First-principles data

According to HSE06 on r²SCAN geometries, an O atom (bonded to 1 Ga and 3 Zn; 3.06 Å from the defect) at an O vacancy (charge 0; the missing O was bonded to 2 In and 1 Zn; nearest metals Zn at 1.6 Å, In at 1.9 Å, In at 1.9 Å, Ga at 3.3 Å and Zn at 3.6 Å) in amorphous InGaZnO4 generated with a cooling rate of 3 K/ps (remark: such values missed their lab check; a learned potential made the glass) has a C_Q(¹⁷O) of -3.00 MHz.
According to HSE06 on r²SCAN geometries, an O atom (bonded to 3 In; 3.77 Å from the defect) at interstitial H (charge +1; as a hydroxyl; nearest metals In at 2.7 Å, In at 2.7 Å, In at 2.8 Å, In at 3.2 Å and Ga at 3.4 Å) in amorphous 2:1:1 indium-gallium-zinc oxide (remark: such values missed their lab check; a learned potential made the glass) has a C_Q(¹⁷O) of 5.66 MHz.
According to DFT (r2SCAN), an O atom (bonded to 2 In and 1 Ga at 1.87 to 2.22 Å) in amorphous In-Ga-Zn oxide (In:Ga:Zn = 1:3:2) (defect-free, quenched sample 4) (remark: such values missed their lab check; a learned potential made the glass) has a C_Q(¹⁷O) of 5.66 MHz and an EFG asymmetry parameter η of 0.78.